Q: What does r²SCAN+rVV10 give for HfI4 adsorbed on a full inhibitor layer of butylphosphonic acid (bound by BuPO3H2 → PC4H10O3* + ½ H2; 5.4 per nm²) on clean (111) facet of Cu (A = 1.48 nm² per cell)?
A: The shortest distance from the molecule's I to an inhibitor's H is 3.24 Å, the height of the precursor's Hf above the undisturbed layer's top heavy atom is 3.9 Å and the net Bader charge of the adsorbed molecule is 0.04 e.